{"formula": "AlN(10-10), with one NH2 on each top Al and one H on each top N", "case": "F atom (in F5W; bonded to W; accepting an H bond from N) of reacted WF6 (split into F5H2NW (with NH2 from the slab, on N) and F (on Al)), coverage 1.08 per nm²", "xc": "r2SCAN ΔSCF on r2SCAN+rVV10 geometries", "remark": "not checked against measurements; other products may be lower", "F 1s BE shift (reference: F attached to W in WF6 vapor) [eV]": -3.66, "initial-state component of the F 1s binding energy shift with respect to F bound to W in gaseous WF6 [eV]": -2.23, "screening contribution to the F 1s binding energy shift with respect to F bound to W in gaseous WF6 [eV]": -1.43}
{"formula": "N-covered Ag(111) at a coverage of 13.9 N atoms/nm², starting from the clean surface", "case": "0.86 nm² supercell", "xc": "r2SCAN+rVV10", "remark": "a rebuilt layer, which a real surface needn't reach; the slab may be too thin", "mean q_Bader of added N (bound to 6 Ag, at least one of them > 0.6 Å above the N) [e]": -1.06, "average d(N–Ag) (added N bound to 6 Ag, one or more of which sit over 0.6 Å above it) [angstrom]": 2.171}
{"formula": "zinc-blende GaAs", "sg": "F-43m", "case": "B on Ga's site next to interstitial H, charge 0, spin 1/2, about C3v symmetry", "xc": "PBEsol on HSE06 geometries", "net spin magnetization summed over all As sites [electrons]": 0.64, "net spin magnetization summed over all B sites [electrons]": 0.11, "net spin magnetization summed over all Ga sites [electrons]": 0.14, "net spin magnetization summed over all H sites [electrons]": 0.12}
{"formula": "Ti(HCl)CpNCl2 adsorbed on N/Ti-terminated TiN(100)", "xc": "rev-vdW-DF2", "remark": "this method missed its lab check; some starts fell apart, so it may be short-lived", "formation energy (reference states: Ti(s), CH4(g), HCl(g), NH3(g), H2(g)) [eV]": 0.03}
{"formula": "surface reaction CH3CH2OH_ads → CH2CH2OH_ads + H_ads on Ru(0001) with 2.0 × 10¹⁴ cm⁻² of preadsorbed CH2CHCHCH2", "case": "supercell area of 1.02 nm²", "xc": "optB88-vdW//rev-vdW-DF2", "remark": "the same calculation in rev-vdW-DF2 missed its lab check on clean surfaces' barriers; any barrier to entering the layer is left out", "transition-state energy relative to the gas-phase reactant [eV]": 0.15}
{"formula": "acetic acid adsorbed on α-cristobalite SiO2(101) with 4.9 Si-H per nm²", "case": "adsorbed without dissociation, 0.61/nm²", "xc": "r2SCAN+rVV10", "remark": "not checked against measurements; at best metastable, as a reacted form is lower in r2SCAN+rVV10", "E_ads (negative for stable adsorption) [eV]": -0.41}
{"formula": "GaInO4Zn", "case": "O primary knock-on atom (PKA), layered Ga/Zn-ordered structure (b < a < c), 1 Ga + 3 In bonded neighbours, 182-atom box, T = 0 K, kick tilted about 3° from [100], 62° off the nearest bond direction, miss distance 0.9 Å to the In atom 3.9 Å ahead, single 14.3 eV run", "xc": "r2SCAN molecular dynamics", "remark": "may be off, as a trajectory didn't conserve energy well", "distance between the recoiling atom and its original site 313.16 fs into the recoil [angstrom]": 3.61}
{"formula": "the gas-phase dissociative electron attachment e⁻ + Cr(CO)4(NH3) → Cr(CO)3(NH3)⁻ + CO", "xc": "ωB97M-V//ωB97X-D3(BJ)", "remark": "not checked against measurements; the double hybrid and the other functionals disagree", "thermochemical threshold E_th(0 K) [eV]": 0.93}
{"formula": "OsSi", "sg": "Pm-3m", "case": "freestanding 1.03-nm-thick (100)-oriented thin film, 7 atomic layers, symmetric Si termination", "xc": "RPBE on rescaled r2SCAN geometries", "remark": "functionals differ widely on its moments", "Fermi-level DOS per atom [states/(eV atom)]": 0.756}
{"formula": "Hf on N's site in free-standing monolayer h-BN", "xc": "r2SCAN+rVV10", "remark": "the same atoms are lower as another defect; the conduction band edge is a weakly bound state; such values missed their lab check", "E_c − ε(+/0) [eV]": 4.32, "E_c − ε(0/-) [eV]": 1.74}
{"formula": "interstitial O near the interfaces of the Hf0.5Zr0.5O2/SiO2/Si(001) structure", "case": "4.6 Å into the amorphous Hf0.5Zr0.5O2 from interface 3, the second interface of SiO2 with Hf0.5Zr0.5O2, bonded to 1 Hf + 2 Zr at charge -2", "xc": "HSE", "remark": "one site in one model; shallow levels aren't counted", "stable charge q for E_V ≤ E_F ≤ E_C of Si [e]": -2}
{"formula": "bixbyite O3Y2", "case": "Bi_Y center, charge +2, on the Y site with 6 O at 2.28 Å, atom: O with 1 Bi at 2.14 Å and 3 Y at 2.32 to 2.42 Å, 2.1 Å from the defect", "xc": "PBEsol ΔSCF on r2SCAN geometries", "remark": "such values missed their lab check", "O 1s core-level shift (CLS) referenced to the ideal bulk crystal [eV]": 1.08}
{"formula": "pristine Cu(100)", "case": "ordered monolayer of the carboxylic acid C13H10O2 (R-COOH → RCOO* + ½ H2, R = biphenyl-4-yl), surface density 3.94 molecules per nm², 2 in each cell", "xc": "rev-vdW-DF2", "remark": "this kind of calculation missed its lab check; such changes were mostly too negative", "work function shift relative to the uncoated surface [eV]": -1.42}
{"formula": "GaAs (F-43m) with Tl replacing 3.12% of the Ga atoms (6.9×10²⁰ cm⁻³)", "case": "without spin-orbit coupling, periodic arrangement of neutral dopant atoms, undoped bulk r2SCAN cell dimensions", "xc": "HSE06 on r2SCAN geometries", "remark": "not checked against measurements", "undoped-host L-valley offset E_L − E_c [eV]": 0.411, "doping shift ΔE_L − ΔE_c of the CB valley at L relative to the band edge [eV]": 0.000}
{"formula": "diamond-cubic Ge", "sg": "Fd-3m", "case": "Ni on Ge's site, in its lowest form at each charge", "xc": "DD-r2SCAN", "remark": "the spin is unsure", "ε(-/2-) − E_v [eV]": 0.39, "pressure derivative of the (-1/-2) level position above the valence-band maximum [meV/GPa]": 23, "rate of change with pressure of E_C − E_T for the (-1/-2) level [meV/GPa]": 26, "expt.": "Ge (Fd-3m): defect level above the valence band = 0.22 eV (for Ni, double acceptor, first ionization)"}
{"formula": "excess Rh atom in BPSG with B:P:Si = 3:2:14", "case": "charge state q = 0, lowest-energy site per supercell, averaged over supercells", "xc": "DD-PBE0 on r2SCAN geometries", "remark": "not checked against measurements; the glass is a bond-switching model", "insertion energy relative to an isolated Rh atom [eV]": -0.91}
{"formula": "the reaction MoO2(acac)2* → MoO2(acac)* + acac* on Mo(110) precovered with 24.0 B per nm²", "case": "1.75 nm² cell, acac: acetylacetonate", "xc": "optB88-vdW//rev-vdW-DF2", "remark": "the same calculation in rev-vdW-DF2 missed its lab check on clean surfaces' barriers; the search may have missed a lower arrangement of the layer; the saddle is mainly another motion than the bond's breaking; it binds differently on the clean surface", "ΔΔE_TS (covered − clean, each vs. gas phase) [eV]": 3.97}
{"formula": "aqueous conversion of [Hf(C2H4NO2)(OH)2(H2O)3]⁺ (pentagonal bipyramidal, singlet, ligand bound by 1 amine N and 1 carboxyl O) to [Hf(C2H5NO2)(OH)3(H2O)]⁺ (octahedral, singlet, ligand bound by 2 carboxyl O, protonated at amine N)", "case": "balanced by liquid water; ligand, in any protonation state: glycinate", "xc": "PBE0-D3(BJ)/SMD//B3LYP-D4 with no outer waters", "remark": "not checked against measurements", "ΔG° at 25 °C [kJ/mol]": 1.0}
{"formula": "monoclinic HfO2", "sg": "P21/c", "case": "(Sn_Hf–N_O) defect complex, charge 0, spin 1/2, on the O site with 3 Hf at a mean 2.08 Å, about C1 symmetry, nucleus: Sn with 5 O at 2.03 to 2.15 Å and 1 N at 2.06 Å, part of the defect, 2.06 Å from the atom with the most spin", "xc": "HSE", "remark": "this charge is never the stable one; the isotropic part lacks core polarization", "smallest-magnitude principal value of the ¹¹⁹Sn hyperfine tensor [MHz]": 466, "¹¹⁹Sn HFC tensor principal value (second largest in magnitude) [MHz]": 477, "largest-magnitude ¹¹⁹Sn A-tensor principal component [MHz]": 502}
{"formula": "the reaction Ni(iPr-amd)2* + H* → Ni(iPr-amd)* + HiPr-amd* on Ni/Si-terminated NiSi(010) (axes b < a < c)", "case": "HiPr-amd: N,N'-diisopropylacetamidine, iPr-amd: N,N'-diisopropylacetamidinate", "xc": "optB88-vdW//rev-vdW-DF2", "remark": "the same calculation in rev-vdW-DF2 missed its lab check; the surface itself rearranges; the barrier may be far too high, as the path may not begin at the reactant's lowest pose; only an estimate, as no saddle converged", "barrier height from the separately adsorbed reactants [eV]": 1.30}
{"formula": "B2Zr", "sg": "P6/mmm", "case": "vacancy-mediated migration of titanium, substitutional on the Zr site, paired with a Zr vacancy, chemical potentials limited by the elemental phases or spontaneous vacancy formation, competing compounds neglected", "xc": "r²SCAN", "remark": "this method missed its lab check; may not be converged with the cell's size; diffusion in real samples may be far faster", "activation energy for diffusion including vacancy formation in the zirconium-rich limit [eV]": 10.98, "activation energy for diffusion including vacancy formation in the boron-rich limit [eV]": 7.78}
{"formula": "gas-phase abstraction Ti(CH3)2Cp2 + O → Ti(CH2)(CH3)Cp2 + OH", "xc": "r2SCAN-D4//ωB97X-D3(BJ)", "remark": "the same calculation in ωB97M-V missed its lab check on activation energies", "H(TS) − H(separated reactants) at 298 K on the triplet (S = 1) surface [kJ/mol]": -47.7}
{"formula": "Al vacancy near the pseudomorphic Al0.25Ga0.75N/GaN(0001) interface", "case": "interface 2: N-polar GaN(000-1) in contact with Al0.25Ga0.75N, site 1.0 Å into Al0.25Ga0.75N with 4 N neighbours", "xc": "HSE", "remark": "one site in one model; the defect moves or rebonds away from this site; this method missed its lab check", "defect transition level (+3/0) above E_V of Al0.25Ga0.75N [eV]": 1.07, "depth of the (+3/0) level below the Al0.25Ga0.75N conduction band minimum [eV]": 2.64}
{"formula": "polar orthorhombic (Pca21) Hf0.5Zr0.5O2 with La on 6.25% of the cation sites and Cl on 3.12% of the anion sites", "case": "fully relaxed, single Hf15Zr15La2O62Cl2 SQS", "xc": "LDA", "remark": "not checked against measurements", "average high-frequency dielectric constant ε_∞": 5.38}